Computed values

[PBEsol] Sc6SiTe4S (space group C2/m, No. 12): elastic Debye temperature = 332.7 K
[rVV10] C4H4O2 (space group P21, No. 4), (001) plane strained biaxially by +2%: energy relative to the unstrained cell = 0.346 meV/atom, mean in-plane stress, positive in tension = 0.268 GPa